First-principles data

formula & symmetry & system & method & result \\
\hline
CaFe2O4-type In$_2$SrO$_4$ & - & under biaxial strain of +1.6% in the (001) plane, other dimensions fixed & r²SCAN & lowest optical phonon at the zone centre (negative if imaginary) 65.24 cm⁻¹; mean electronic relative permittivity 4.246; long-wavelength refractive index (mean over directions) 2.061 \\
PtSn$_2$S$_3$Se$_3$ & Cm & at p = 2 GPa & r2SCAN+rVV10 & lowest optical phonon at the zone centre (negative if imaginary) 58.03 cm⁻¹ \\